First-principles data

LuPtP [P-6m2], (11-20) surface, 6.1 Å film
functional: PET-MAD-S 1.6 (machine-learned potential)
γ_surf: 1.61 J m-2

SrMg2Zn2In2 [R-3m]
functional: GAM
electronic density of states near the Fermi level (within about 0.2 eV): 0.368 states/eV per atom

SrUO4 [R-3m]
functional: HISS
calculated band-gap energy: 4.44 eV

Y2Ta2C3 [P-1], neutral Va(C) (next to 3 Ta and 3 Y), supercell size: 35 atoms, reference: pure elements
functional: DFT-PBEsol
ΔEf: 2.25 eV

TiHf2NbTe8 [P1], Se substituting for Te (site 8 of 8), 1 in 16
functional: r2SCAN+D3(BJ)
electronic density of states near the Fermi level (within about 0.4 eV): 0.437 states/eV per atom

delafossite AgAlO2 [R-3m], As(O), 1-in-14 replacement
functional: hybrid DFT (HSE06)
ΔE_sub: 7.24 eV

Zr5Fe2Pd [I4/mcm]
functional: DFT-PBEsol
electronic density of states near the Fermi level (within about 0.4 eV): 1.010 states/eV per atom

Nb2Se [P4/nmm], free-standing 2D crystal, 1 ML
functional: DFT (r2SCAN)
remark: doubtful: it includes the strain energy of another functional's geometry
E_f: -0.61 eV/atom

CaZrTeO6 [P312], H(O), 1-in-18 replacement
functional: vdW-DF2
total spin magnetic moment of the cell: 0.994 μ_B
largest atomic spin magnetic moment: 0.189 μ_B

VMo [Pm-3m], Hf(V), 1-in-16 replacement
functional: DFT-PBEsol
ΔE_sub: 0.82 eV

YAl [Cmcm], (001) surface, 4.4 Å film
functional: MACE-MPA-0 (machine-learned potential)
γ_surf: 1.12 J m-2

UNCl [P4/nmm], C substituting for N, 1 in 8
functional: PBEsol+U+SOC
total spin magnetic moment of the cell: 10.63 μ_B
largest atomic spin magnetic moment: 1.401 μ_B
maximum absolute m_orb over all atomic sites: 2.115 μ_B

MgZn5O6 [Pm], Ga(Zn) (site 3 of 5), 1-in-10 replacement
functional: hybrid DFT (HSE06)
calculated largest gap near EF: 2.297 eV
calculated energy gap between occupied and unoccupied states: 0.000 eV

Sr2GeNAs(010) slab [P2_1/m], thickness t = 7.9 Å
functional: hybrid DFT (HSE06)
average distance from each atom to its closest neighbor: 2.233 Å
z_max − z_min of the slab's atomic positions: 6.970 Å
smallest interatomic separation: 1.747 Å

Ti4CrAlC2 [P-6m2], Mg(Ti) (site 1 of 2), with 6.25% magnesium
functional: DFT-PBEsol
electronic density of states near the Fermi level (within about 0.4 eV): 0.604 states/eV per atom
spin polarization P close to the Fermi level: 13.09 %
total spin magnetic moment of the cell: 7.438 μ_B
largest atomic spin magnetic moment: 2.212 μ_B

InGa2TeSe2 [P1], P(Se) (site 4 of 4), 1-in-12 replacement
functional: PBEsol+D3(BJ)
calculated largest gap near EF: 0.254 eV
calculated energy gap between occupied and unoccupied states: 0.000 eV

Y4Zn3Al [Pmmm]
functional: DFT (r2SCAN)
lattice parameter along the a axis: 3.564 Å
unit cell dimension b: 5.068 Å
cell parameter along the c axis: 10.14 Å

TiTa6W [Pm-3], Zr(W), 1-in-4 replacement
functional: DFT (r2SCAN)
electronic density of states near the Fermi level (within about 0.4 eV): 0.931 states/eV per atom

Ti4RhCo [P4/mmm], neutral Co(Ti) (next to 4 Co, 1 Rh and 9 Ti), supercell size: 24 atoms, reference: pure elements
functional: DFT (LDA)
remark: doubtful: it includes the strain energy of another functional's geometry
ΔEf: 1.17 eV

MgV4O10 [P-1], neutral Va(O) (site 3 of 5), supercell size: 30 atoms, reference: pure elements
functional: hybrid DFT (HSE06)
ΔEf: 4.02 eV

HfCoSi [Pnma], Mo(Co), 1-in-8 replacement
functional: DFT (r2SCAN)
electronic density of states near the Fermi level (within about 0.4 eV): 0.617 states/eV per atom

Ti3RhZn2 [P4mm], Hg substituting for Zn (next to 1 Rh, 9 Ti and 4 Zn), 1 in 8
functional: SCAN+rVV10
remark: doubtful: it includes the strain energy of another functional's geometry
ΔE_sub: 0.18 eV

ordered Sn0.375Si0.125Ge0.5 [Pmm2], Sb(Sn) (next to 2 Ge and 2 Sn), 1-in-12 replacement
functional: HSE12s
electronic density of states near the Fermi level (within about 0.4 eV): 0.173 states/eV per atom

FePtNi [C2]
functional: vdW-DF-cx
electronic density of states near the Fermi level (within about 0.2 eV): 0.785 states/eV per atom
spin polarization P close to the Fermi level: -49.87 %
largest atomic spin magnetic moment: 2.938 μ_B

IrCo4 [I4/mmm], neutral H interstitial, 25-atom cell
functional: DFT-PBEsol
largest displacement of a host atom: 0.082 Å

VCo5(010) slab [Cmmm], thickness t = 10.5 Å
functional: DFT (LDA)
remark: doubtful: it includes the strain energy of another functional's geometry
γ_surf: 3.25 J m-2

CaF2 [Fm-3m], (311) surface, 6.5 Å film
functional: hybrid DFT (HSE06)
γ_surf: 0.88 J m-2
observed: CaF2 (fluorite, Fm-3m): surface energy 0.45 J/m² (controlled cleavage)

MoRuGe(11-20) slab [P-6m2], thickness t = 6.3 Å
functional: r2SCAN+D3(BJ)+SOC
electronic density of states near the Fermi level (within about 0.2 eV): 0.767 states/eV per atom

PdGeS2Se [C2/m]
functional: rev-vdW-DF2
E_f: -0.38 eV/atom

In2MnZr2S6 [C2/m]
functional: SevenNet-0 (machine-learned potential)
remark: not the ground state
minimum optical phonon frequency ω_min at the Γ point (imaginary modes negative): -29.05 cm-1

ZnAg2SiS4 [Fmm2]
functional: DFT-PBEsol
average volume per atom: 20.2 Å³/atom

Co5Pt6Ni [Immm]
functional: MACE-MPA-0 (machine-learned potential)
average volume per atom: 13.5 Å³/atom